First-principles data

La5YC3Se3 (Cm, monoclinic)
functional: r2SCAN meta-GGA
ΔH_f: -1.3 eV/atom

Pd2Cu3Ga8 (Cmmm, orthorhombic), substitutional silicon on the gallium site (next to 4 Cu, 4 Ga and 2 Pd), 1 in 16
functional: DFT (PBEsol)
substitution energy E_sub: 0.2 eV

Ti3Cu4Ge2 (P31m, trigonal), neutral copper-on-titanium antisite, 27-atom cell
functional: r2SCAN meta-GGA
electronic DOS in a window of about ±0.4 eV centered on the Fermi energy: 0.521 states/eV per atom

SrNi3Si2 (P63/mmc), neutral B interstitial, 36-atom cell, from the pure elements
functional: DFT (PBEsol)
remark: doubtful
formation energy E_f: 1.4 eV

half-Heusler ScNiBi(110) slab, 6.5 Å film
functional: PBEsol+DMFT
calculated bandgap: 0.0 eV

Sc4CSeS2 (I4/mmm, tetragonal)
functional: r2SCAN meta-GGA
elastic tensor component C33: 223.1 GPa
elastic tensor component C44: 60.64 GPa
ν_VRH: 0.211
longitudinal sound speed in the polycrystalline material: 7.149 km s⁻¹
S-wave velocity of the polycrystalline material: 4.325 km s⁻¹
Θ_D (elastic): 550.6 K

CuSn2As3 (Cc, monoclinic)
functional: MACE-MPA-0 (machine-learned potential)
isotropic shear modulus μ (Hill approximation): 16.33 GPa
Young's modulus (Voigt–Reuss–Hill average): 44.31 GPa
ν_VRH: 0.356
longitudinal sound speed in the polycrystalline material: 3.637 km s⁻¹
S-wave velocity of the polycrystalline material: 1.718 km s⁻¹
Θ_D (elastic): 193.6 K

Ge4Si9C (Cm, monoclinic)
functional: PET-OMat-S (machine-learned potential)
Θ_D (elastic): 504.3 K